IrPSe (P213): theory against experiment

Lattice constant a: lab: 5.798 Å (pyrite type, 298 K, ordered) | calculated: HSE06 hybrid DFT 5.798 Å
Density: lab: 10.3 g/cm³ (pyrite type, 298 K, ordered, X-ray density) | calculated: r2SCAN meta-GGA 10.13 g/cm³; HSE06 hybrid DFT 10.3 g/cm³; rev-vdW-DF2 10.05 g/cm³; HSE06+D3 10.63 g/cm³; r2SCAN+rVV10 10.21 g/cm³